Calculated properties

- Sr3P2O8(0001) covered by MgF2(101): r2SCAN+rVV10 with HSE06 band edges barrier height for holes going from MgF2 to Sr3P2O8 -4.68 eV, barrier height for electrons going from Sr3P2O8 to MgF2 -2.59 eV
- Bi4Ge3O12(100) covered by PbTe(100): r2SCAN+rVV10 with HSE06 band edges barrier height for holes going from PbTe to Bi4Ge3O12 2.56 eV, barrier height for electrons going from Bi4Ge3O12 to PbTe -1.63 eV